Pd8Te [I4/mmm] (+2% uniaxial strain along [001]) was studied in PBEsol, where its calculated band gap equals 0.00 eV. ordered Mg0.5Cd0.25Zn0.25O [P-4m2] was studied in vdW-DF3-opt2, where its calculated band gap equals 1.31 eV. Within rSCAN, ordered AlP0.5As0.25Sb0.25 [Amm2] is found to have a ΔEf of -0.55 eV atom⁻¹. WMoN [P4/nmm] was studied in HSE06, where its lowest Γ-point phonon frequency excluding acoustic modes (imaginary reported as negative) equals 107.0 cm^-1.